Computed values

| Formula | Method | Remark | Adsorption energy at the step's foot, from the free atom (negative if bound) [eV] |
|---|---|---|---|
| single Nb adatom at a close-packed step on vicinal Ag(100) | r²SCAN+rVV10 | this method missed its lab check on metal adatoms; the adatom is metastable, as it's lower once it enters or rearranges the surface | -3.426 |
| one Zr adatom at the A step of Ir(111), the step with a square microfacet | r²SCAN+rVV10 | this method missed its lab check on metal adatoms | -9.275 |
| one Pd adatom at the A step of Au(111), the step with a square microfacet | RPBE | the same calculation in r2SCAN+rVV10 missed its lab check on metal adatoms | -2.796 |
| single Nb adatom at a close-packed step on vicinal Cu(100) | r²SCAN+rVV10 | this method missed its lab check on metal adatoms; the adatom is metastable, as it's lower once it enters or rearranges the surface; functionals disagree on its spin | -4.500 |
| single Hf adatom at a close-packed step on vicinal Ni(100) | RPBE | the same calculation in r2SCAN+rVV10 missed its lab check on metal adatoms; the adatom is metastable, as it's lower once it enters or rearranges the surface | -6.880 |
| isolated Ti adatom at the B-type step (triangular microfacet) on Os(0001) | PBEsol | the same calculation in r2SCAN+rVV10 missed its lab check on metal adatoms | -7.260 |
| single Mo adatom at a close-packed step on vicinal Pt(100) | RPBE | the same calculation in r2SCAN+rVV10 missed its lab check on metal adatoms; the adatom is metastable, as it's lower once it enters or rearranges the surface; functionals disagree on its spin | -5.471 |
| isolated Fe adatom at the B-type step (triangular microfacet) on Hf(0001) | r²SCAN+rVV10 | this method missed its lab check on metal adatoms; the adatom is metastable, as it's lower once it enters or rearranges the surface; functionals disagree on its spin; the slab's magnetism may be an artefact | -4.609 |
| one Au adatom at the A step of Rh(111), the step with a square microfacet | r²SCAN+rVV10 | this method missed its lab check on metal adatoms; the slab's magnetism may be an artefact | -4.244 |
| single Nb adatom at a close-packed step on vicinal V(110) | RPBE | the same calculation in r2SCAN+rVV10 missed its lab check on metal adatoms; the program warned about an electronic state | -6.259 |
| single Bi adatom at a close-packed step on vicinal Mo(110) | r²SCAN+rVV10 | this method missed its lab check on metal adatoms; the slab's magnetism may be an artefact | -4.913 |
| isolated Pt adatom at the B-type step (triangular microfacet) on Mg(0001) | r²SCAN+rVV10 | this method missed its lab check on metal adatoms; the adatom is metastable, as it's lower once it enters or rearranges the surface | -6.856 |
| single Al adatom at a B-type step on Al(111) with 50% Zn in the edge row, at every other site | r²SCAN+rVV10 | this method missed its lab check on metal adatoms; the adatom is metastable, as it's lower once it enters or rearranges the surface; the added element's arrangement is assumed | -3.397 |
| one Ag adatom at the A step of Ti(0001), the step with a square microfacet | PBEsol | the same calculation in r2SCAN+rVV10 missed its lab check on metal adatoms | -3.653 |
| one Pd adatom at the A step of Ru(0001), the step with a square microfacet | r²SCAN+rVV10 | this method missed its lab check on metal adatoms; the slab's magnetism may be an artefact | -5.023 |
| isolated Bi adatom at the B-type step (triangular microfacet) on Zn(0001) | PBEsol | the same calculation in r2SCAN+rVV10 missed its lab check on metal adatoms; the adatom is metastable, as it's lower once it enters or rearranges the surface | -3.072 |
| a single Ta adatom at a B step (with a triangular microfacet) of Re(0001) | RPBE | the same calculation in r2SCAN+rVV10 missed its lab check on metal adatoms | -7.407 |
| single In adatom at a close-packed step on vicinal Nb(110) | r²SCAN+rVV10 | this method missed its lab check on metal adatoms; the slab's magnetism may be an artefact | -3.909 |